Simulation summary

Compound  Space group  Case  Theory  Remark  Result
SrMn2As2  P-3m1  (11-20) surface, 4.0 Å film  DFT (r2SCAN)  not the ground state; doubtful: it includes the strain energy of another functional's geometry  surface energy σ 0.63 J m-2
(0001) Ag<sub>3</sub>Cd surface  P6<sub>3</sub>/mmc  7.1 Å thin film  DFT (PBEsol)  -  surface energy σ 0.92 J m-2
Li<sub>2</sub>In<sub>2</sub>TaNb<sub>3</sub>N<sub>8</sub>  C222  -  DFT (r2SCAN)  -  computed band gap 0.00 eV
TaP  I41md  (110) surface, 4.7 Å film  PET-OMAD-S (machine-learned potential)  -  surface energy σ 2.39 J m-2